Simulation summary

When a short-circuited Mo(110)/Hf0.5Zr0.5O2(001)/Mo(110) capacitor with a polar Pca2_1 film (8 cation planes thick, ordered alloy, bcc Mo strained to fit the film, abrupt single-domain model, polarization counted from cubic fluorite, with W in place of the metal of the electrode's first plane at its top interface, polarized toward the top interface, planes counted from the interface that the polarization points away from) is calculated with r2SCAN+rVV10 (remark: not checked against measurements), the mean Bader charge per cation in cation plane 7 is 2.66 e and the mean Bader charge per cation in cation plane 8 is 2.30 e.

When a (001)-oriented polar orthorhombic Hf0.5Zr0.5O2 film (space group Pca2_1) between two short-circuited RuAl(110) electrodes (8 cation planes thick, ordered alloy, CsCl-type RuAl strained to fit the film, abrupt single-domain model, polarization counted from cubic fluorite, with 1/2 N added for each outermost cation at its top interface, polarized toward the top interface, planes counted from the interface that the polarization points away from) is calculated with r2SCAN+rVV10 (remark: not checked against measurements), the mean Bader charge per cation in cation plane 7 is 2.66 e and the mean Bader charge per cation in cation plane 8 is 2.46 e.

When (0001)-oriented wurtzite Al0.67Sc0.33N between shorted (111)-oriented platinum electrodes (8 cation planes thick, ordered alloy with zigzag chains of the rarer cation, fcc Pt strained to fit the film, abrupt single-domain model, with Hf in place of all the outermost cations at its top interface, polarized away from the top interface, planes counted from the interface that the polarization points away from) is calculated with r2SCAN+rVV10 (remark: not checked against measurements), the mean Bader charge per cation in cation plane 7 is 2.23 e and the mean Bader charge per cation in cation plane 8 is 2.19 e.